DFT results

compound & space group & functional & result \\
\hline
Pt2Pd3Ba8 & C2/m, No. 12 & DFT-r2SCAN & shear modulus G 8.8 GPa; E 22.8 GPa; Poisson's ratio (μ) 0.30; density ρ 5.51 g/cm^3; K 18.8 GPa; universal anisotropy factor A_U 0.25 \\
K2Tl3Br5 & C2/m & r2SCAN+rVV10 & m_e*[010] 0.54 m_0; effective mass of electrons along the crystallographic c axis 1.1 m_0; conduction-band effective mass along the bc-plane normal 9.1 m_0 \\
Pd8BaAs4 & I4/m, No. 87 & DFT-r2SCAN & plasma frequency ω_p 3.17 eV; Fermi-surface rms average of v_F 4.16 ×10⁵ m/s; product of resistivity and mean free path 22.6 ×10⁻¹⁶ Ω m²; lowest Drude plasma frequency 3.14 eV; maximum plasma frequency 3.19 eV; ρλ along the most favorable axis 22.4 ×10⁻¹⁶ Ω m² \\
SnCuRhNi & F-43m, No. 216 & DFT-r2SCAN & perceptual lightness L* 76; a* -3; CIELAB b* 4; C* value in CIELAB color space 5 \\